DFT results

* Hf4SSe5Te2 (#6): r²SCAN+rVV10 mass density 7.341 g cm⁻³, ⟨dNN⟩ 2.685 angstrom, unit-cell parameter a 6.398 angstrom, lattice parameter b 3.696 angstrom, cell parameter along the c axis 13.35 angstrom, interaxial angle β in the conventional cell 90.02 degrees
* AlAsSiSe (#156): HSE06+D3 (remark: without LO-TO splitting) highest optical phonon frequency at Γ 504 cm^-1
* Al2InGa2As5 (#8), biaxial ε∥ = +1.2%, (010) plane: HSE06 (remark: without LO-TO splitting) highest optical phonon frequency at Γ 357 cm^-1
* Sr3Ag2Mg2P4 (#164): r²SCAN+SOC E_form -1.01 eV atom⁻¹